Calculated properties

Q: What does r²SCAN+rVV10 give for one H2 molecule in OSG (SiCOH) with a Si-CH2-Si to Si-O-Si ratio of 1:3 (Si32C16O48H32 cell) (site of lowest insertion energy in one supercell, nearest atom of the unperturbed glass 2.84 Å from its center, tightest contact H–H 2.79 Å) (remark: not checked against measurements; the glass is a bond-switching model)?
A: The incorporation energy E_inc (free-gas reference, negative means bound) is -0.10 eV and the zero-point energy (ZPE) contribution to the energy of solution is 0.05 eV.

Q: What does transition-state theory on r²SCAN-D4//PBE0-D3(BJ) give for the gas-phase reaction AsH2(NEt2) → AsH3 + EtN=CHMe (remark: not checked against measurements)?
A: The log10 of the high-pressure-limit unimolecular rate constant k∞ in s⁻¹ at 200 °C is -20.6, the log10 of the high-pressure-limit unimolecular rate constant k∞ in s⁻¹ at 300 °C is -14.7 and the log10 of the high-pressure-limit unimolecular rate constant k∞ in s⁻¹ at 400 °C is -10.5.

Task: estimate the rev-vdW-DF2 result for the reaction Mo(acac)3(g) + 15/4 CH3OH(g) → Mo(s) + 39/4 CO(g) + 9 CH4(g) (acac: acetylacetonate) (remark: this method missed its lab check, putting depositions too far uphill).
Answer: ΔE_rxn (electronic) 6.88 eV, reaction free energy at 200 °C with each gas at 1 bar -4.20 eV, reaction free energy at 300 °C with each gas at 1 bar -6.24 eV and reaction free energy at 400 °C with each gas at 1 bar -8.25 eV

Task: estimate the HSE06 on r²SCAN+rVV10 geometries result for antipolar orthorhombic (Pbca) Hf0.5Zr0.5O2 with Sc on 6.25% of the cation sites and compensating vacancies on 1.56% of the O sites (clamped to the polar phase's (111) plane at +2% biaxial strain, in its own lowest orientation, one quasi-random Hf15Zr15Sc2O63 cell) (remark: not checked against measurements).
Answer: calculated VBM–CBM gap (counting any defect levels) 5.2 eV

Task: estimate the r²SCAN+rVV10 result for a top Zn atom (originally bonded to 4 F and 1 O) carrying 1 acac (the surface has 1 F fewer) on fluorinated (10-10) facet of wurtzite-phase ZnO carrying 11.9 F per square nanometre (lateral cell area of 1.34 nm²) (remark: the surface is metastable, as it has a lower form).
Answer: Zn Bader charge 1.41 e, total net charge on the ligands (Bader) -0.60 e, outward relaxation of the Zn atom -0.20 Å, minimum bond length of the Zn atom to the surface 1.92 Å and number of bonds still linking the Zn atom to the surface 3

Task: estimate the r2SCAN meta-GGA result for an O atom (bonded to 2 In and 1 Ga; 2.96 Å from the defect) at an O vacancy (charge 0; the missing O was bonded to 1 In and 2 Ga; nearest metals In at 1.6 Å, Ga at 1.7 Å, Ga at 2.1 Å, Ga at 3.5 Å and Ga at 3.7 Å) in a-In–Ga–Zn–O with cation ratio In:Ga:Zn = 1:2:1 (remark: such values missed their lab check; a learned potential made the glass).
Answer: C_Q(¹⁷O) 5.07 MHz and η (EFG) 0.58

Task: estimate the a collision-limit estimate on ωB97M(2)//PBE0-D3(BJ) result for the gas-phase reaction Cu(EtCp)2 → Cu(EtCp) + EtCp (remark: not checked against measurements; the functionals disagree widely).
Answer: upper limit of log10 k∞ (k∞ in s⁻¹) at 200 °C -4.4, upper limit of log10 k∞ (k∞ in s⁻¹) at 300 °C 0.0 and upper limit of log10 k∞ (k∞ in s⁻¹) at 400 °C 3.0

Task: estimate the r2SCAN meta-GGA result for an O atom (bonded to 2 In and 1 Ga; 2.52 Å from the defect) at an O vacancy holding two H (charge 0; as two H on metals; the missing O was bonded to 2 In and 2 Ga; nearest metals Ga at 1.8 Å, In at 2.1 Å, Ga at 2.4 Å, In at 2.5 Å and In at 3.6 Å) in amorphous InGaZnO4 quenched at 270 K/ps (remark: such values missed their lab check; a learned potential made the glass).
Answer: C_Q(¹⁷O) 4.68 MHz and η (EFG) 0.30

Q: What does CCSD(T)//ωB97X-D3(BJ) give for gaseous ZnCl(OiPr) (name: chloro(isopropoxo)zinc) (remark: not checked against measurements)?
A: The first vertical ionization energy is 9.94 eV, the adiabatic electron affinity (AEA) is 0.73 eV and the vertical detachment energy of the anion is 2.17 eV.

Task: estimate the transition-state theory on HSE06-D3(BJ)//r²SCAN+rVV10 result for the reaction SiH3CH3(g) → SiH2CH3* + H* (dissociative adsorption; SiH2CH3 goes to the Ge atom and H to the Si atom) at the two atoms of one dimer (bare Si and bare Ge) on otherwise H-terminated Si(001)-(2×1) (2.36 nm² slab cell) (remark: r2SCAN+rVV10 missed its lab check on barriers).
Answer: log k (base 10, s⁻¹) referenced to the adsorbed state, T = 800 °C 10.3 and log k (base 10, s⁻¹) referenced to the adsorbed state, T = 1000 °C 10.5

Q: What does one-shot HSE06 on r²SCAN+rVV10 orbitals and geometries give for a free-standing (001) film of 6 cation layers cut from polar orthorhombic (Pca21) HfO2 (polar axis c, 1×2 cell, with 2 × (OH⁻ added on the positive face and H⁺ added on the negative face), doped with 1 Nb for Hf and 1 N for O per 52 Å² cell, dopants in the outermost cation layer at the polarization's negative face) (remark: not checked against measurements)?
A: The solution energy (taking up monoclinic NbON and giving off monoclinic HfO2) is -0.627 eV per Nb.

Task: estimate the transition-state theory on rev-vdW-DF2//r²SCAN+rVV10 result for the reaction MoO2Cl* → MoO2* + Cl* (further dissociation; following MoO2Cl2 → MoO2Cl* + Cl*; the grafted Mo is bonded to three Pt of the surface) on Pt(111) clean surface (1.07 nm² slab cell) (remark: not checked against measurements; its electronic state is in doubt).
Answer: log10(k/s⁻¹) at 100 °C 3.8, log10(k/s⁻¹) at 200 °C 5.7, log10(k/s⁻¹) at 300 °C 6.9 and log10(k/s⁻¹) at 400 °C 7.8

Q: What does transition-state theory on ωB97M(2)//PBE0-D3(BJ) give for the gas-phase reaction SbEt3 + HF → SbEt2F + C2H6 (remark: not checked against measurements; the barrier from the reactants' complex may be much higher)?
A: The log10 of the pseudo-first-order rate constant in s⁻¹ at 100 Pa of co-reactant and 200 °C is -11.9, the log10 of the pseudo-first-order rate constant in s⁻¹ at 100 Pa of co-reactant and 300 °C is -9.3 and the log10 of the pseudo-first-order rate constant in s⁻¹ at 100 Pa of co-reactant and 400 °C is -7.4.

Q: What does transition-state theory on RPBE//r²SCAN+rVV10 give for the reaction AsH2C(CH3)3(g) → AsHC(CH3)3* + H* (dissociative adsorption) at the two atoms of the upper terrace's last dimer (bare Si and bare Si) on stepped Si(001)-(2×1) with rebonded SB steps, H-terminated except at the reaction site (4.73 nm² slab cell) (remark: r2SCAN+rVV10 missed its lab check on barriers)?
A: The log k (base 10, s⁻¹) referenced to the adsorbed state, T = 400 °C is 10.5, the log k (base 10, s⁻¹) referenced to the adsorbed state, T = 600 °C is 11.0, the log k (base 10, s⁻¹) referenced to the adsorbed state, T = 800 °C is 11.4 and the log k (base 10, s⁻¹) referenced to the adsorbed state, T = 1000 °C is 11.7.

Q: What does r²SCAN with HSE06 band edges give for Re on Sn's site in rutile SnO2 in P42/mnm?
A: The highest stable charge state is 3 e and the lowest stable charge state is 0.00 e.

Q: What does PBEsol on r²SCAN geometries give for slip by 1/3[-12-10] on the (10-10) plane in Re in P6_3/mmc (remark: not checked against measurements)?
A: The γ_us (normal relaxation only) is 1020 mJ/m².